First-principles data

At the r²SCAN level, HfMoCN (P3m1, No. 156) shows an E_form of -0.70 eV per atom.
According to optB88-vdW, TaVAsP (Imm2, No. 44) (remark: doubtful: it includes the strain energy of another functional's geometry) has an E_form of -0.61 eV per atom.
According to rev-vdW-DF2, Sn2Ge2SSe3 (Pm) has an E_form of -0.38 eV per atom.
At the LDA level, YBiAl2O6 (I-42m) (remark: doubtful: it includes the strain energy of another functional's geometry) shows an E_form of -3.03 eV per atom.
At the MACE-MPA-0 (machine-learned potential) level, Pt2GeSi (Pmc21) shows an E_form of -0.57 eV per atom.
According to LDA, SnHgTiTe4 (R3m, No. 160) (remark: doubtful: it includes the strain energy of another functional's geometry) has an E_form of -0.22 eV per atom.
At the PBE level, Cr6AlSi (Pm-3, No. 200) shows an E_form of -0.21 eV per atom.
According to rev-vdW-DF2, Sn2TeSe (Pmc21, No. 26) has an E_form of -0.36 eV per atom.
At the MACE-MPA-0 (machine-learned potential) level, InGa5Al2N8 (P-42m, No. 111) shows an E_form of -0.67 eV per atom.
According to PBE, AuGaBi2 (P4/mmm) has an E_form of 0.07 eV per atom.
At the PET-MAD-S 1.6 (machine-learned potential) level, MgSnF4 (Pmn21, No. 31) (remark: doubtful: it includes the strain energy of another functional's geometry) shows an E_form of -2.95 eV per atom.
According to PBE, Fe2Pd3CuC (Fd-3m) has an E_form of 0.24 eV per atom.
According to PBEsol+D3, H12CuSnN2O6 (P-1, No. 2) (remark: doubtful: it includes the strain energy of another functional's geometry) has an E_form of -0.94 eV per atom.
According to PBE, InGaAlN3 (Imm2, No. 44) has an E_form of -0.56 eV per atom.
According to r²SCAN, MnSnS3 (R3, No. 146) (remark: doubtful: it includes the strain energy of another functional's geometry) has an E_form of -0.62 eV per atom.
At the rSCAN level, Ge3Ti5C5Sn3 (P3m1, No. 156) (remark: doubtful: it includes the strain energy of another functional's geometry) shows an E_form of 0.26 eV per atom.
According to PBE, InAl5N6 (R32, No. 155) has an E_form of -0.96 eV per atom.
According to LAK, Ti2P4Se (P-6m2, No. 187) (remark: doubtful: it includes the strain energy of another functional's geometry) has an E_form of -0.08 eV per atom.
According to PBE+U, Sr2InNiO5 (Ima2) has an E_form of -2.22 eV per atom.
According to r2SCAN+D3(BJ), WZrS4 (P-3m1, No. 164) has an E_form of -1.23 eV per atom.
According to PBE, rock-salt GeS (Fm-3m) has an E_form of -0.22 eV per atom. When GeS (Pnma) is measured, the formation enthalpy is -0.358 eV/atom (298 K).
According to PBEsol, In6WO12 (R-3, No. 148) has an E_form of -1.74 eV per atom.
According to PET-OMAD-S (machine-learned potential), InGa4P3As2 (R3m, No. 160) has an E_form of -0.31 eV per atom.
At the MS2 level, NbZn2 (Fd-3m) shows an E_form of -0.22 eV per atom.